First-principles data

crystal & space group & theory & field gradient Vzz (Ra) [×10²¹ V/m²] & field gradient Vzz (La) [×10²¹ V/m²] & field gradient Vzz (Ir) [×10²¹ V/m²] & field gradient Vzz (O) [×10²¹ V/m²] & field gradient's asymmetry (O) & quadrupole coupling size (O) [MHz] \\
\hline
Ra2LaIrO6 & Fm-3m & DFT (r2SCAN) & 0.00 & 0.00 & 0.00 & 6.25 & 0.00 & 3.87 \\